Q: What does r2SCAN meta-GGA give for substitutional Se on the Te site at the (111) intrinsic stacking fault in zinc telluride [F-43m] (in the q = 0 charge state) (remark: not checked against measurements)?
A: The segregation energy (on the site nearest the fault plane, negative if bound) is 0.012 eV, the segregation energy (on the lowest site near the fault, negative if bound) is 0.004 eV and the change in the fault energy per 1% of sites (estimated for a dilute random solution) is -0.1 mJ/m².

Task: estimate the HSE06 on r2SCAN geometries result for substitutional P solute on the N site at a coherent (111) twin boundary in boron nitride [F-43m] (rotational twin, defect charge q = 0) (remark: not checked against measurements).
Answer: segregation energy (on the site nearest the fault plane, negative if bound) -0.100 eV

Task: estimate the RPBE on r2SCAN geometries result for substitutional Li solute on the Mo site at a coherent (112) twin boundary in molybdenum [Im-3m] (remark: not checked against measurements; the reference site may not be converged).
Answer: segregation energy (on the site nearest the fault plane, negative if bound) 0.134 eV and segregation energy (on the lowest site near the fault, negative if bound) -0.082 eV

Task: estimate the PBEsol on r2SCAN geometries result for Cu on W's site at the top of the slip by 1/2[11-1] on (112) in W [Im-3m] (remark: not checked against measurements; the reference site may not be converged).
Answer: segregation energy (on the site nearest the fault plane, negative if bound) -0.988 eV